Ca3Mg2Zn2 in C2/m / r²SCAN / resistivity–mean free path product along the worst axis: 18.1 ×10⁻¹⁶ Ω m²
Zr4CuSi4 in C2/m / r²SCAN / resistivity–mean free path product along the worst axis: 24.1 ×10⁻¹⁶ Ω m²
Mg8GaAl2 in Immm / r²SCAN / resistivity–mean free path product along the worst axis: 15.6 ×10⁻¹⁶ Ω m²
LaRhZn in Pnma / r²SCAN / resistivity–mean free path product along the worst axis: 27.4 ×10⁻¹⁶ Ω m²
Hf6RuSi2 in P-62m / r²SCAN / resistivity–mean free path product along the worst axis: 21.9 ×10⁻¹⁶ Ω m²
Mg2CuAuSb2 in Pm / r²SCAN / resistivity–mean free path product along the worst axis: 112 ×10⁻¹⁶ Ω m²
NiPtIn4 in P4/mmm / r²SCAN / resistivity–mean free path product along the worst axis: 11.5 ×10⁻¹⁶ Ω m²
Au3In2Ga in C2/c / r²SCAN / resistivity–mean free path product along the worst axis: 11.5 ×10⁻¹⁶ Ω m²
Y2Zn2Al in Immm / r²SCAN / resistivity–mean free path product along the worst axis: 26.4 ×10⁻¹⁶ Ω m²
NdZnTl in P63/mmc / r²SCAN / resistivity–mean free path product along the worst axis: 51.5 ×10⁻¹⁶ Ω m²
K6Au2HgO in C2/m / r²SCAN / resistivity–mean free path product along the worst axis: 79.5 ×10⁻¹⁶ Ω m²
Ba2Zn3 in R-3m / r²SCAN / resistivity–mean free path product along the worst axis: 33.0 ×10⁻¹⁶ Ω m²
FeNi2CuN in P4/mmm / r²SCAN / resistivity–mean free path product along the worst axis: 31.8 ×10⁻¹⁶ Ω m²
NdFe12B6 in R-3m / r²SCAN / resistivity–mean free path product along the worst axis: 18.2 ×10⁻¹⁶ Ω m² / spin polarization P of the electric current: 61 %
Li5Zr3S8 in R-3m / r²SCAN / resistivity–mean free path product along the worst axis: 56.4 ×10⁻¹⁶ Ω m²
Sr2Pt2Au in C2/c / r²SCAN / resistivity–mean free path product along the worst axis: 41.1 ×10⁻¹⁶ Ω m²
ordered Y2Sn0.75Ge0.25Te in R-3m / r2SCAN+rVV10 / resistivity–mean free path product along the worst axis: 111 ×10⁻¹⁶ Ω m²
Hf3Cu2Ga4 in C2/m / r²SCAN / resistivity–mean free path product along the worst axis: 24.4 ×10⁻¹⁶ Ω m²
Sc2NiZn16 in R3m / r²SCAN / resistivity–mean free path product along the worst axis: 21.2 ×10⁻¹⁶ Ω m²
Ba4Bi5As2 in P2/m / r2SCAN+rVV10 / resistivity–mean free path product along the worst axis: 39.1 ×10⁻¹⁶ Ω m²
BaMo3As3 in P63/m / r²SCAN / resistivity–mean free path product along the worst axis: 58.4 ×10⁻¹⁶ Ω m²
CaY2In in P4/mmm / r²SCAN / resistivity–mean free path product along the worst axis: 53.2 ×10⁻¹⁶ Ω m²
AgNiSe3 in C2/m / r²SCAN / resistivity–mean free path product along the worst axis: 834 ×10⁻¹⁶ Ω m²
FeCoRh2 in I-4m2 / r²SCAN / resistivity–mean free path product along the worst axis: 11.0 ×10⁻¹⁶ Ω m² / spin polarization P of the electric current: -3 %
La2YO3 in P-3m1 / r²SCAN / resistivity–mean free path product along the worst axis: 13.8 ×10⁻¹⁶ Ω m²
Ag6ReBr12 in R-3 / r2SCAN+rVV10 / resistivity–mean free path product along the worst axis: 231 ×10⁻¹⁶ Ω m² / spin polarization P of the electric current: 81 %
Ba4Mg3Ag in P4/mmm / r²SCAN / resistivity–mean free path product along the worst axis: 21.1 ×10⁻¹⁶ Ω m²
LaPt2AlSi in P4/nmm / r²SCAN / resistivity–mean free path product along the worst axis: 25.6 ×10⁻¹⁶ Ω m²
Rh3AgIn4 in R-3m / r²SCAN / resistivity–mean free path product along the worst axis: 38.5 ×10⁻¹⁶ Ω m²
Ba4Cu3Au in Pmm2 / r²SCAN / resistivity–mean free path product along the worst axis: 32.9 ×10⁻¹⁶ Ω m²
Ca2Ni3RhGa4 in P-4m2 / r²SCAN / resistivity–mean free path product along the worst axis: 21.2 ×10⁻¹⁶ Ω m²
Bi7Sb3 in R3m / r2SCAN+rVV10 / resistivity–mean free path product along the worst axis: 115 ×10⁻¹⁶ Ω m²